crystal; space group; case; functional; ionization energy [eV]
cubic BN (110); F-43m; 9.0 Å film; PBE0@PBE; 7.96